First-principles data

VASP (PBEsol, Makov-Payne) predicts that threefold vacancy beside Ti and Sr in HfO2 at Δμ(O) = −1 eV has a first-electron trap depth of 1.01 eV and a binding energy of 2.67 eV.